Computed values

copper(II) tantalate (CuTa₂O₆) [Immm] was studied in r2SCAN+U, where its number of 3d electrons per copper atom in filled states equals 9.2, its normalized first moment of the occupied Cu 3d projected density of states about the VBM equals -3.43 eV, its number of 5d electrons per tantalum atom in filled states equals 2.3, its normalized first moment of the occupied Ta 5d projected density of states about the VBM equals -3.85 eV, its number of 2p electrons per oxygen atom in filled states equals 4.9 and its normalized first moment of the occupied O 2p projected density of states about the VBM equals -2.58 eV.